W4As4I3Br (Pm) was studied in rev-vdW-DF2, where its formation energy equals 0.08 eV/atom.

ordered ScAl₁.₅In₁.₅O₆ (R3, no. 146) was studied in PBE (remark: doubtful: it includes the strain energy of another functional's geometry), where its formation energy equals -2.49 eV/atom.

Within rev-vdW-DF2, a nanosheet of WSeTe (P3̄m1, no. 164) (1L) is found to have a formation energy of -0.19 eV/atom.

Mg₆SiSnGe (Imm2, no. 44) was studied in PBE (remark: doubtful: it includes the strain energy of another functional's geometry), where its formation energy equals -0.19 eV/atom.